Task: estimate the r2SCAN+rVV10 result for the reaction C4H7O2* + H2 → nPrCOOH + H* at a full inhibitor layer of butanoic acid (bound by nPrCOOH + OH* → C4H7O2* + H2O; 3.4 per nm²) on amorphous SiO2 with 4.1 OH/nm² (1.45 nm² periodic slab model) (remark: this method missed its lab check on layers' densities and losses; one patch of a glass that a learned potential made; the slab has a lower form).
Answer: E(adsorbed products) − E(separated reactants) 0.59 eV, net reaction energy with reactants and products at infinite separation 1.46 eV and reaction energy for desorption of the gaseous product 0.88 eV

Q: What does r2SCAN+rVV10 give for the reaction HfCl4 → HfCl3* + Cl* at a full inhibitor layer of diethyl disulfide (bound by Et2S2 → 2 C2H5S*; 2.7 per nm²) on clean (111) facet of Cu (1.48 nm² periodic slab model) (remark: not checked against measurements; the inhibitors move aside, over an unknown barrier)?
A: The E(adsorbed products) − E(separated reactants) is -0.50 eV.

Task: estimate the optB88-vdW//r2SCAN+rVV10 result for the reaction MoO2Cl2 → MoO2Cl* + Cl* at a full inhibitor layer of octylphosphonic acid (bound by OctPO3H2 → PC8H18O3* + ½ H2; 5.0 per nm²) on bare TiN(100) (1.78 nm² cell) (remark: not checked against measurements).
Answer: E(adsorbed products) − E(separated reactants) 0.14 eV

Q: What does ωB97M-V//r2SCAN+rVV10 give for the reaction N-H* + Ru(tmm)(CO)3 → N-Ru(CO)3(tmm·H)* (Ru(tmm)(CO)3 = tricarbonyl(trimethylenemethane)ruthenium) at a full inhibitor layer of 1,2-ethanedithiol (bound by ethanedithiol + NH2* → C2H5S2* + NH3; 3.4 per nm²), less one molecule per cell, on a-Si3N4 surface bearing 4.3 NH2 groups and 4.3 NH groups per nm² (1.16 nm² periodic slab model) (remark: not checked against measurements; its edge-sharing tetrahedra may be unusually reactive; one patch of a glass that a learned potential made; the reference layer relaxed to a lower form; the slab has a lower form)?
A: The E(adsorbed products) − E(separated reactants) is 0.07 eV.

Q: What does r2SCAN+rVV10 give for the reaction [C3H4F3S]* + MoCl5 → Cl* + [C3H4F3S]MoCl4* at a full inhibitor layer of CF3C2H4SH (bound by CF3C2H4SH → C3H4SF3* + ½ H2; 6.1 per nm²), less one molecule per cell, on bare W(110) (1.48 nm² cell) (remark: not checked against measurements; the reference layer relaxed to a lower form)?
A: The E(adsorbed products) − E(separated reactants) is -3.35 eV and the net reaction energy with reactants and products at infinite separation is 0.59 eV.

Q: What does optB88-vdW//r2SCAN+rVV10 give for the reaction O-H* + MoCl5 → O-MoCl4* + HCl at a full inhibitor layer of aniline (bound by aniline + OH* → C6H6N* + H2O; 3.3 per nm²), less one molecule per cell, on hydroxylated hexagonal La2O3(0001) (10.0 OH/nm²) (1.20 nm² periodic slab model) (remark: not checked against measurements; other bonds change too; the slab has a lower form; the surface has many forms, and lower ones may exist)?
A: The net reaction energy with reactants and products at infinite separation is -1.82 eV.

Task: estimate the r2SCAN+rVV10 result for the reaction Si-H* + RuO4 → Si-(RuO4·H)* on (2×1)-reconstructed Si(100) with each dimer capped by one NH2 and one H (NH2 groups all on the same side of the row) (1.18 nm² periodic slab model) (remark: not checked against measurements).
Answer: reaction energy with the products still adsorbed and the surface annealed, referenced to the separated reactants -4.33 eV

Task: estimate the optB88-vdW//r2SCAN+rVV10 result for the reaction [C6H6N]H* + Ru(EtCp)2 → [C6H6N]Ru(EtCp)* + EtCpH (Ru(EtCp)2 = bis(ethylcyclopentadienyl)ruthenium) at a full inhibitor layer of aniline (bound by aniline → aniline*; 3.3 per nm²) on amorphous HfO2 with 6.7 F per nm² (1.19 nm² cell) (remark: not checked against measurements; a spectator ligand has slipped on or left its metal; one patch of a glass that a learned potential made; the slab has a lower form).
Answer: E(adsorbed products) − E(separated reactants) 2.36 eV

Q: What does optB88-vdW//r2SCAN+rVV10 give for the reaction [C4H9O3P]H* + MoF6 → [C4H9O3P]MoF5* + HF at a full inhibitor layer of butylphosphonic acid (bound by BuPO3H2 → PC4H10O3* + ½ H2; 5.9 per nm²), less one molecule per cell, on clean (110) facet of Mo (1.54 nm² periodic slab model) (remark: not checked against measurements; the reference layer relaxed to a lower form)?
A: The net reaction energy with reactants and products at infinite separation is -0.67 eV.

Task: estimate the optB88-vdW//r2SCAN+rVV10 result for the reaction Ru(tmm)(CO)3 → Ru(tmm)(CO)2* + CO (Ru(tmm)(CO)3 = tricarbonyl(trimethylenemethane)ruthenium) at a full inhibitor layer of aniline (bound by aniline + OH* → C6H6N* + H2O; 2.7 per nm²) on model native oxide of Mo: a-MoO3, 4.1 OH nm⁻² (1.46 nm² periodic slab model) (remark: not checked against measurements; one patch of a glass that a learned potential made).
Answer: E(adsorbed products) − E(separated reactants) 0.28 eV

Q: What does rev-vdW-DF2//r2SCAN+rVV10 give for the reaction Ru(tmm)(CO)3 → Ru(tmm)(CO)2* + CO (Ru(tmm)(CO)3 = tricarbonyl(trimethylenemethane)ruthenium) at a full inhibitor layer of butylphosphonic acid (bound by BuPO3H2 → PC4H10O3* + H*; 2.8 per nm²) on wurtzite CoO(0001) with 5.7 bridging OH per nm² (a model of native cobalt oxide) (1.40 nm² periodic slab model) (remark: not checked against measurements; a product has no bond to the surface, and might desorb; this method nearly closes the oxide's gap)?
A: The E(adsorbed products) − E(separated reactants) is 1.55 eV and the net reaction energy with reactants and products at infinite separation is 1.74 eV.

Q: What does r2SCAN+rVV10 give for the reaction Si-H* + HfCp(NMe2)3 → Si-Hf(C5H5)(NMe2)2* + HNMe2 (HfCp(NMe2)3 = (cyclopentadienyl)tris(dimethylamido)hafnium) on 4H-SiC(0001), with one H on each top Si atom (0.98 nm² cell) (remark: not checked against measurements; on the hexagonally stacked one of this polytype's two terraces)?
A: The net reaction energy with reactants and products at infinite separation is 0.90 eV.